| crystal | symmetry | case | theory | surface energy [J m⁻²] |
|---|---|---|---|---|
| Cu1 Ga1 Se1 Te1 | Cc | (22-3) facet | r2SCAN+rVV10 | 0.58 |
| C49 TiSi2 | Cmcm | (151) surface | r²SCAN | 1.75 |
| Hf3 Te4 | P6<sub>3</sub>/m | (21-31) facet | r2SCAN+rVV10 | 0.83 |
| Ac2 Be1 O4 | P2<sub>1</sub>/c | (101) facet | r²SCAN | 0.86 |
| Fe2Pd | Immm | (010) surface | r²SCAN | 2.02 |
| β-TeO<sub>2</sub> | Pbca | (001) facet | r2SCAN+rVV10 | 0.23 |
| Br1 F3 O4 Sb4 | Pm | (001) facet | r2SCAN+rVV10 | 0.14 |
| Si3 Zr2 | Pmmn | (001) facet | r²SCAN | 1.80 |
| ordered BeTe<sub>0.5</sub>Se<sub>0.5</sub> | I-42d | (102) facet | r2SCAN+rVV10 | 0.62 |
| In5SbTe4 | I4/mmm | (114) surface | r2SCAN+rVV10 | 0.52 |
| Se4 Si1 Zn2 | I-42m | (101) facet | r2SCAN+rVV10 | 0.44 |
| La1 Mn1 Nb1 O6 Sr1 | Pc | (001) facet | r2SCAN+U | 1.18 |
| TaMoAs2 | P-6m2 | (11-20) surface | r²SCAN | 1.94 |
| TlF | Fm-3m | (100) surface | r2SCAN+rVV10 | 0.13 |
| Al4 Co3 Pt1 | P4/mmm | (100) facet | r²SCAN | 2.44 |
| Al1 H6 Y1 | R-3m | (10-10) facet | r2SCAN+rVV10 | 0.63 |
| ordered Ga<sub>0.5</sub>Al<sub>0.5</sub>F<sub>3</sub> | R32 | (11-20) facet | r²SCAN | 0.98 |
| CoNiSi4 | P4/mmm | (112) surface, no spin | r²SCAN | 1.75 |
| Be1 P2 Sn1 Te2 Zn2 | P-4m2 | (114) facet | r2SCAN+rVV10 | 0.71 |
| Fe2 Sb1 Sn3 | Fmm2 | (001) facet | r²SCAN | 0.58 |
| F1 N1 O1 | Pnma | (001) facet | r2SCAN+rVV10 | 0.16 |
| Ga1 Se1 | P-3m1 | (0001) facet | r2SCAN+rVV10 | 0.12 |
| Pd5Cu2In2 | P42/mnm | (100) surface | r²SCAN | 1.50 |
| Cs2 Se2 Te1 | Cmc2<sub>1</sub> | (101) facet | r2SCAN+rVV10 | 0.31 |
| ordered Hf<sub>0.4</sub>Zr<sub>0.6</sub>B<sub>2</sub> | P6/mmm | (0001) facet | r²SCAN | 3.98 |
| Be2 Ge1 N2 | Cmc2<sub>1</sub> | (010) facet | r²SCAN | 1.56 |
| Mg4Se3S | R3m | (11-20) surface | r2SCAN+rVV10 | 0.89 |
| O2 Sc2 Te1 | P-3m1 | (01-12) facet | r²SCAN | 0.51 |
| La3 Ni3 Si7 | Amm2 | (120) facet, no spin | r²SCAN | 1.39 |
| La4 N5 Ru1 | Immm | (001) facet | r2SCAN+rVV10 | 0.82 |
| Cu2 Li3 Zn4 | P-3m1 | (0001) facet | r²SCAN | 0.79 |
| Cd1 Cu2 Ge1 S2 Te2 | C2 | (101) facet | r²SCAN | 0.40 |